HfTi2O (Cmmm); HSEsol+SOC; density of states within about 0.2 eV of the Fermi level 0.370 states/eV per atom; mean Fermi velocity 4.335 10⁵ m/s
Au2Sn3 (R-3c), (10-11) surface, 11.7 Å film; HISS; density of states within about 0.2 eV of the Fermi level 0.386 states/eV per atom
Ga4Sc3Ge2(10-10) slab (P-62m, No. 189), 11.9 Å thick; DFT (LDA); density of states within about 0.2 eV of the Fermi level 0.569 states/eV per atom
Sc2GeSe(10-10) slab (R-3m, No. 166), 6.6 Å thick; hybrid DFT (HSE06); density of states within about 0.2 eV of the Fermi level 0.442 states/eV per atom
AlAu6Pd2, (100) thin film, slab thickness of about 14 Å, surface indexed in the ordered cell; vdW-DF3-opt2; density of states within about 0.2 eV of the Fermi level 0.331 states/eV per atom
AuCaSr2(010) slab (Pnma, No. 62), 20.6 Å thick; r2SCAN+SOC; density of states within about 0.2 eV of the Fermi level 0.882 states/eV per atom
Ta2WCu (P4/mmm), (110) surface, 4.6 Å film; hybrid DFT (HSE06); density of states within about 0.2 eV of the Fermi level 0.716 states/eV per atom
Zr5C4N(010) slab (Immm, No. 71), 4.6 Å thick; DFT-PBEsol; density of states within about 0.2 eV of the Fermi level 0.306 states/eV per atom
InNi2Sc2, (100) thin film, ≈7-Å-thick layer with the outermost Ni substituted by Fe, indices in the ordered crystal's lattice basis; DFT-PBEsol; density of states within about 0.2 eV of the Fermi level 1.212 states/eV per atom; spin polarisation near the Fermi level -43.68 %; largest spin moment on one atom 2.156 μB
Ni3Pt2Co(010) slab (Cm, No. 8), 3.9 Å thick; DFT-PBEsol; density of states within about 0.2 eV of the Fermi level 1.569 states/eV per atom; spin polarisation near the Fermi level -70.96 %; largest spin moment on one atom 2.056 μB
PdIrBaO6 (P312, No. 149); DFT-PBEsol; density of states within about 0.2 eV of the Fermi level 0.480 states/eV per atom; spin polarisation near the Fermi level 2.70 %; shear modulus (Hill average) 33.55 GPa; Young's modulus (Hill average) 89.88 GPa; elastic constant C11 173.2 GPa; elastic constant C12 97.18 GPa
Mn2B(100) slab (I4/mcm, No. 140), 10.0 Å thick; DFT (r2SCAN); density of states within about 0.2 eV of the Fermi level 0.771 states/eV per atom; spin polarisation near the Fermi level 3.92 %; largest spin moment on one atom 3.449 μB